First-principles data

compound; case; functional; Si–O_LG distance (LG: leaving group) [Å]
the third intermediate in the aqueous cleavage of the Si-O bond of Si(OH)2F-OH by water; "3 further explicit waters, in pure water, associative path; at this point: adduct"; B3LYP-D4/C-PCM; 1.867